## Hf3SeTe5 (P3m1)
mBEEF results
density of states within about 0.2 eV of the Fermi level: 0.218 states/eV per atom

## Ga<sub>3</sub>AgSr (#107)
BLYP results
density of states within about 0.2 eV of the Fermi level: 0.344 states/eV per atom

## scandium digermanide (#63), biaxial ε<sub>∥</sub> = -0.8%, (001) plane
HSE results
density of states within about 0.2 eV of the Fermi level: 0.302 states/eV per atom
energy relative to the unstrained cell: 1.156 meV/atom
mean in-plane stress, positive in tension: -1.433 GPa

## AgCaAs (#109)
SCAN results
density of states within about 0.2 eV of the Fermi level: 0.226 states/eV per atom
energy relative to the P63mc structure: 94.84 meV/atom

## Ta<sub>5</sub>Sb (#65)
MS-B86bl results
density of states within about 0.2 eV of the Fermi level: 0.741 states/eV per atom
energy relative to the P2/m structure: 4.19 meV/atom

## PdNi2InSb (P3m1)
mBEEF results
density of states within about 0.2 eV of the Fermi level: 0.496 states/eV per atom

## Ag<sub>4</sub>Pd<sub>2</sub>Ti (#12), [010] axis strained uniaxially by -0.5%
GGA-PBEsol results
density of states within about 0.2 eV of the Fermi level: 0.478 states/eV per atom
energy relative to the unstrained cell: 0.054 meV/atom
uniaxial stress, positive in tension: -0.205 GPa

## YAlSi2 (P-3m1)
LDA (VWN) results
density of states within about 0.2 eV of the Fermi level: 0.277 states/eV per atom